Simulation summary

Compound; Space group; Case; Functional; Remark; Result
Ge3Si2Sn; I-4m2; [001] axis strained uniaxially by -2%; GGA-PBEsol; -; "E(ε) − E(0) 2.583 meV/atom; uniaxial tensile stress (negative in compression) -1.717 GPa"
Cd3Mg2STe4; R3m; -; GGA-PBEsol; doubtful; "isotropic average of the lattice thermal conductivity tensor at 300 K 3.061 W/m·K; κ_L perpendicular to c at 300 K 3.418 W/m·K; phonon thermal conductivity along the c-axis at 300 K 2.348 W/m·K; average κ_L at 300 K (isotopically pure) 3.110 W/m·K"
CHf2N3Ti2; P-3m1; -; r²SCAN; -; E_form -1.53 eV/atom
B2CHf3; I4/mmm; -; rSCAN; -; E_form -0.71 eV/atom